## gas-phase dissociative electron attachment e⁻ + MnCp(CO)(PF3) → Mn(CO)(PF3) + Cp⁻
ωB97M-V//ωB97X-D3(BJ) results
remark: not checked against measurements; a ground state's spin is unsure
thermodynamic threshold energy at 0 K: 2.18 eV

## the gas-phase dissociative ionization e⁻ + LaCp2(SiH3) → LaCp2⁺ + SiH3 + 2 e⁻
r²SCAN-D4//ωB97X-D3(BJ) results
remark: not checked against measurements
thermodynamic threshold energy at 0 K: 7.09 eV

## gas-phase ion-pair formation e⁻ + SbCl2(NEtMe) → SbCl(NEtMe)⁺ + Cl⁻ + e⁻
B2GP-PLYP-D3(BJ)//ωB97X-D3(BJ) results
remark: not checked against measurements
thermodynamic threshold energy at 0 K: 6.56 eV

## the gas-phase ion-pair formation e⁻ + Cu(O2CH)2 → Cu(O2CH)⁺ + O2CH⁻ + e⁻
CCSD(T)//ωB97X-D3(BJ) results
remark: not checked against measurements
thermodynamic threshold energy at 0 K: 9.33 eV

## the gas-phase dissociative electron attachment e⁻ + TiCl2(OMe)2 → TiCl(OMe)2 + Cl⁻
CCSD(T)//ωB97X-D3(BJ) results
remark: not checked against measurements; some of this molecule's thresholds have a large triples correction
thermodynamic threshold energy at 0 K: 0.71 eV

## gas-phase dissociative electron attachment e⁻ + Ti(NCO)(NMe2)3 → Ti(NMe2)3⁻ + NCO
B2GP-PLYP-D3(BJ)//ωB97X-D3(BJ) results
remark: not checked against measurements; a ground state's spin is unsure
thermodynamic threshold energy at 0 K: 5.37 eV

## gas-phase dissociative electron attachment e⁻ + InH(NMe2)2 → In(NMe2)2⁻ + H
CCSD(T)//ωB97X-D3(BJ) results
remark: not checked against measurements
thermodynamic threshold energy at 0 K: 0.92 eV

## gas-phase dissociative electron attachment e⁻ + GaH2(hmds) → GaH(hmds)⁻ + H, hmds: bis(trimethylsilyl)amido
PBE0-D3(BJ)//ωB97X-D3(BJ) results
remark: not checked against measurements
thermodynamic threshold energy at 0 K: 1.63 eV